Cd2Ti3O8 [R-3m] was studied in DFT-PBEsol, where its hole mass (harmonic mean over directions) equals 1.902 m_e.

Neutral S on the Mo site (S_Mo) in hexagonal MoVS2Se2 [P-6m2] (24 atoms/cell) was studied in DFT (LDA), where its density of states within about 0.4 eV of the Fermi level equals 0.534 states/eV per atom, its spin polarisation near the Fermi level equals -2.66 %, its net spin moment of the cell equals 2.027 μB and its largest spin moment on one atom equals 0.433 μB.

The (11-20) facet of rhombohedral Al2O3 (aluminium oxide) [R-3] (9.6 Å thick film) was studied in RPBE, where its electron affinity equals 3.38 eV. Experiment gives Al2O3 (phase not stated) an electron affinity of 1.35 eV.

The (0 0 1) facet of cubic PdTe2 (palladium ditelluride) [Pa-3] (6.7 Å thick film) was studied in DFT-PBE, where its electron affinity equals 4.68 eV.